DFT results

formula; symmetry; system; method; result
hexagonal GeNaSb; P63mc; +1% biaxial strain in the (0001) plane; r2SCAN; lowest optical phonon at the zone centre (negative if imaginary) 33.17 cm⁻¹
rhombohedral HfO3Zn; R3c; -; r2SCAN; "mean electronic relative permittivity 4.383; long-wavelength refractive index (mean over directions) 2.094; birefringence (extraordinary less ordinary index) -0.031"